## As2 Ga1 In5 P1 Sb3 [Pm, no. 6]
PBE+D4 results
remark: doubtful: it includes the strain energy of another functional's geometry
enthalpy of formation: -0.1 eV per atom

## Al3 Co1 [Pm-3m, no. 221]
DFT-r2SCAN results
remark: doubtful: it includes the strain energy of another functional's geometry
enthalpy of formation: -0.2 eV per atom
expt.: Al3 Co1 (phase not stated): formation enthalpy -36.4 kcal/mol (298 K)

## ordered Hf0.5Zr0.5PCl [Pm, no. 6]
PBE+D3(BJ) results
enthalpy of formation: -1.1 eV per atom

## B1 Ta2 [Pbcn, no. 60]
PET-OMat-S (machine-learned potential) results
enthalpy of formation: -0.3 eV per atom

## Mg1 O3 Sn2 [Cmc21, no. 36]
revPBE+D3(BJ) results
remark: doubtful: it includes the strain energy of another functional's geometry
enthalpy of formation: -1.6 eV per atom

## Lu1 O8 Ta2 Y1 [P2, no. 3]
MACE-MPA-0 (machine-learned potential) results
enthalpy of formation: -3.4 eV per atom

## C1 N1 Ti2 [Pmmn, no. 59]
DFT-PBEsol results
enthalpy of formation: -1.5 eV per atom

## ordered Ga0.25Sc0.5In0.25N [P1, no. 1]
revPBE results
remark: doubtful: it includes the strain energy of another functional's geometry
enthalpy of formation: -0.7 eV per atom

## Fe1 Se1 Te1 [Pmn21, no. 31]
DFT (LDA) results
enthalpy of formation: -0.3 eV per atom

## Lu1 Na1 O2 [I41/amd, no. 141]
PW91 results
remark: doubtful: it includes the strain energy of another functional's geometry
enthalpy of formation: -2.8 eV per atom

## Na2 O3 Ru1 [C2/m, no. 12]
MACE-MPA-0 (machine-learned potential) results
enthalpy of formation: -1.4 eV per atom

## ordered Hf0.5Zr0.5O2 [C2/m, no. 12]
MACE-MPA-0 (machine-learned potential) results
enthalpy of formation: -3.6 eV per atom

## Ni4Pt2GeSi5 [Pm]
DFT-r2SCAN results
remark: doubtful: it includes the strain energy of another functional's geometry
enthalpy of formation: -0.4 eV per atom

## Bi1 Sc3 Se1 Te5 [Cm, no. 8]
r2SCAN+D3(BJ)+SOC results
remark: doubtful: it includes the strain energy of another functional's geometry
enthalpy of formation: -1.0 eV per atom

## Bi1 Sb3 Se2 Te4 [Pm, no. 6]
DFT-PBE results
enthalpy of formation: -0.2 eV per atom

## Fe8 Ti1 W3 [P3m1, no. 156]
DFT (LDA) results
enthalpy of formation: -0.2 eV per atom